Simulation summary

Calculations on Na2MgSnSe4 (space group I-4) with PBEsol (remark: without LO-TO splitting) yield a highest optical phonon frequency at Γ of 300 cm^-1.
Calculations on BaRuIrAs2 (space group I-4m2) with PBEsol yield a D(E) averaged from about 0.2 eV below to about 0.2 eV above EF of 0.475 states/eV per atom, a G_VRH of 46.48 GPa, a polycrystalline Young's modulus (Hill) of 119.2 GPa, a single-crystal elastic constant C11 of 193.7 GPa, a single-crystal elastic constant C12 of 73.41 GPa and a single-crystal elastic constant C13 of 56.84 GPa.
Calculations on CsKRb2Ca4As4 (space group I4mm) with PET-OMAD-S (machine-learned potential) yield a G_VRH of 10.47 GPa, a polycrystalline Young's modulus (Hill) of 27.11 GPa, a highest Γ-point phonon frequency of the simulation cell of 246.1 cm^-1, a formation energy referenced to the P4mm phases of CsRbCa2As2 and KRbCa2As2 of 0.661 meV atom⁻¹, a Voigt-Reuss-Hill Poisson ratio ν_VRH of 0.294 and a longitudinal acoustic velocity (polycrystalline average) of 3.322 km s⁻¹.
Calculations on Pt2BiSb (space group P-6m2) with r2SCAN yield a lattice parameter a of 4.284 Å and a unit cell dimension c of 5.536 Å.
With r2SCAN, we obtain for KRb4AuO2Te (space group P4/mmm) a bulk modulus B0 of 23 GPa.
Calculations on the RbCl2F(110) surface (space group P4/mmm) (11.2 Å slab) with HSE06 yield an electron affinity (EA) of 3.01 eV.
With SCAN, we obtain for V6Ga2CN (space group C2/m) (remark: doubtful: it includes the strain energy of another functional's geometry) an E_f of -0.66 eV/atom.
With HSE12s, we obtain for YCu2Zn3 (space group P6/mmm) a D(E) averaged from about 0.4 eV below to about 0.4 eV above EF of 0.407 states/eV per atom.